Simulation summary

With GGA-PBEsol, we obtain for ThPdSn [F4̄3m, #216] (remark: doubtful) a hole mass (harmonic mean over directions) of 0.287 m_e.
With revPBE, we obtain for TaIrO₄ [Cmmm, #65] an elastic Debye temperature of 385.2 K.
With MACE-MPA-0 (machine-learned potential), we obtain for Cd3SiTe [Pmmm] (remark: doubtful: it relaxed to a cell whose proportions differ from the given one's by over 8%) a formation energy of 0.13 eV per atom.
With GGA-PBEsol, we obtain for CaBe2Ge2-type SrPd₂Sb₂ (remark: doubtful: it includes the strain energy of another functional's geometry) a formation energy of -0.79 eV per atom.
Calculations on PdPtNi₂ [R3̄m, #166] with GGA-PBE yield a density of states within about 0.2 eV of the Fermi level of 1.446 states/eV per atom, a mean Fermi velocity of 3.023 10⁵ m/s, a spin polarisation near the Fermi level of -72.26 % and a largest spin moment on one atom of 0.833 μB.
Calculations on Ba₂ZrTiO₆ [P4/mmm, #123] (under uniaxial strain of -0.5% in the [001] direction) with rigid-ion Morse (force field) yield a volume of 13.8 Å³ per atom.
With GGA-PBE, we obtain for TiIrGe₂ [Pmn2₁, #31] a formation energy of -0.39 eV per atom.
Calculations on Cd3STe2 [P3m1] with PET-OMAD-S+D3(BJ) (machine-learned potential) yield a volume of 29.8 Å³ per atom.
With vdW-DF-C09, we obtain for WMoSSe₃ [P3m1, #156] (biaxial ε∥ = +1.5%, (0001) plane) a mean electron effective mass of 0.71 electron masses.
Calculations on β-NiAl (under 4.5 GPa pressure) with r2SCAN+rVV10 yield a density of states within about 0.2 eV of the Fermi level of 0.392 states/eV per atom and a mean Fermi velocity of 7.270 10⁵ m/s.
With vdW-DF, we obtain for Pd₃Al [Pm3̄m, #221] (remark: without LO-TO splitting) a highest zone-center phonon frequency of 212 cm⁻¹.
In experiments on Ca2GeO4 (γ, olivine type, Pnma), the density is 3.53 g/cm³. Calculations on Ca₂GeO₄ [P2₁/c, #14] with GGA-PBEsol yield a density of 3.640 g/cm³, a mean distance to the nearest neighbour of 1.915 Å, a lattice constant a of 5.835 Å, a lattice constant b of 8.270 Å, a lattice constant c of 9.213 Å and a β of the conventional cell of 117.2 °.